First-principles data

1. TaPtSi [P4/nmm]: GGA-PBE atomic volume 15.7 Å³/atom
2. Ni4SnSi3 [Pm]: the learned potential PET-OMATPES ΔE_MLIP (lowest alternative structure found minus the crystal, each at its MLIP-relaxed geometry) -20 meV per atom
3. TiMoB2 [Amm2]: r²SCAN D_calc 6.70 g/cm³, energy relative to competing phases -16 meV per atom, cohesive energy of the solid 6.54 eV atom⁻¹, DOS at E_F 0.17 per eV per atom
4. CoBe4B [F-43m]: r²SCAN computed electronic band gap 0.00 eV
5. NiPdCu2 [P4/mmm]: r²SCAN D_calc 9.95 g/cm³, cohesive energy of the solid 4.13 eV atom⁻¹, DOS at E_F 0.63 per eV per atom
6. La2HfN2Se2 [I4/mmm]: r2SCAN+rVV10 net magnetization 0.00 μ_B/atom
7. KFe2S3 [Cmcm]: GGA-PBE net magnetization 0.00 μ_B/atom
8. Sr2Bi3 [I4/mmm]: r²SCAN computed electronic band gap 0.00 eV